Calculated properties

Calculations on N on O's site in amorphous InGaZnO4 of low density (4.75 g/cm³) with r²SCAN (remark: a learned potential made the glass; not checked against measurements, and a related check on crystals missed) yield a σ(ΔE_rxn) over sites for filling V_O from ½N₂ (q = 0 → -1, EF = EC) of 0.62 eV. With transition-state theory on PBE0-D3(BJ), we obtain for the gas-phase reaction InCl2(O2CH) → InHCl2 + CO2 (remark: not checked against measurements) a log10 of the first-order rate coefficient at the high-pressure limit, in s⁻¹, at 200 °C of -2.9, a log10 of the first-order rate coefficient at the high-pressure limit, in s⁻¹, at 300 °C of 0.0 and a log10 of the first-order rate coefficient at the high-pressure limit, in s⁻¹, at 400 °C of 2.1. Calculations on Hᵢ in 4H-CSi (4H polytype, charge 0, spin 1/2, about C3v symmetry, nucleus: Si with 4 C at 1.88 to 1.89 Å, 2.48 Å from the atom with the most spin, mean of 3 alike) with PBEsol on HSE06 geometries (remark: this charge is never the stable one; the isotropic part lacks core polarization) yield a Si-29 contact hyperfine constant of -15.4 MHz and an axial component b of the ²⁹Si hyperfine tensor (A∥ = a + 2b) of -1.22 MHz. Calculations on interstitial H in tetragonal PbTiO3 (P4mm) with HSE06 (remark: a lower state may be missing; a charge may not be stable) yield an emission bandwidth at 300 K for hole capture by a center of charge 0 of 0.67 eV.